Q: What does SevenNet-0 (machine-learned potential) give for mercury iridium fluoride (HgIrF6) (space group R-3, rhombohedral) (remark: without LO-TO splitting)?
A: The highest phonon wavenumber at q = 0 (without LO–TO splitting) is 534 cm⁻¹.

Q: What does PET-OMat-S (machine-learned potential) give for CaPb3 intermetallic (space group Pm-3m, cubic) ((001) biaxial strain, ε∥ = -3%, ε⊥ = 0) (remark: without LO-TO splitting)?
A: The highest phonon wavenumber at q = 0 (without LO–TO splitting) is 160 cm⁻¹.